Bi6Ca4O13 (space group Amm2)
functional: r2SCAN
V/N: 16.3 Å3/atom